- YNbSi (I4/mmm, #139): LDA computed band gap E_g 0.0 eV
- Na2Li2PbSb2, (10-11) thin film, roughly 8 angstroms thick, using the ordered phase's crystallographic axes, outermost lithium atoms replaced by indium: TM computed band gap E_g 0.6 eV
- Cd4ZnSeTe4(100) surface (I-4m2, #119), t_film = 9.0 Å: HSE06 computed band gap E_g 2.1 eV
- YWN3 (C2/m, #12): HSE12s computed band gap E_g 1.3 eV
- RbK2P(110) surface (Fm-3m, #225), t_film = 16.8 Å: MS1 computed band gap E_g 0.6 eV
- LaRhPdIn2 (P4/nmm), (100) surface, 4.5 Å film: r²SCAN computed band gap E_g 0.0 eV
- Ti6P2O (C2/m): HSE06 computed band gap E_g 0.0 eV
- ScPd2In2 (P-3m1), (0001) surface, 5.5 Å film: r²SCAN computed band gap E_g 0.0 eV
- Ni2Ag2In5Bi (P3m1), (11-20) surface, 9.0 Å film: optPBE-vdW computed band gap E_g 0.0 eV
- MoCo2 (Cmcm), (001) surface, 8.2 Å film: HSE06 computed band gap E_g 0.0 eV
- Sr4BiBr5 (C2/m, #12): HISS+SOC computed band gap E_g 1.8 eV
- Sc2Cu2In(100) surface (P4/mbm, #127), t_film = 10.7 Å: HSE06 computed band gap E_g 0.0 eV